Simulation summary

w-BN [P63mc] (-2.25% biaxial strain in the (0001) plane) was studied in PW91, where its lowest ω$_{opt}$(Γ) (< 0 if imaginary) equals 492.8 cm-1.
trigonal AuCu$_{2}$ [P$\bar{3}$m1, No. 164] was studied in GGA-PBEsol, where its lowest ω$_{opt}$(Γ) (< 0 if imaginary) equals 73.67 cm-1.
Within GGA-PBE, cubic dimagnesium silicate [Fd$\bar{3}$m, No. 227] (+1.8% shear strain between [001] and [110]) is found to have a lowest ω$_{opt}$(Γ) (< 0 if imaginary) of 190.7 cm-1.
Within Stillinger-Weber (force field), tetragonal ordered HgSe$_{0.5}$Te$_{0.5}$ [P$\bar{4}$m2, No. 115] (-4.5% uniaxial strain along [001]) is found to have a lowest ω$_{opt}$(Γ) (< 0 if imaginary) of 57.95 cm-1.
Within GFN1-xTB (tight binding), a two-dimensional crystal of WSSe (-1.2% biaxial strain in its plane) is found to have a lowest ω$_{opt}$(Γ) (< 0 if imaginary) of 214.9 cm-1.
Within PBE+D3(BJ), 1T-platinum(IV) selenide [P$\bar{3}$m1, No. 164] (+2% biaxial strain in the (0001) plane, other dimensions held) is found to have a lowest ω$_{opt}$(Γ) (< 0 if imaginary) of 153.5 cm-1.
Within GGA-PBE, cubic Ni$_{2}$MnIn [Fm$\bar{3}$m, No. 225] is found to have a lowest ω$_{opt}$(Γ) (< 0 if imaginary) of 146.9 cm-1.
hcp Ag [P63/mmc] (-1.2% biaxial strain in the (10-10) plane) was studied in optB88-vdW, where its lowest ω$_{opt}$(Γ) (< 0 if imaginary) equals 67.52 cm-1.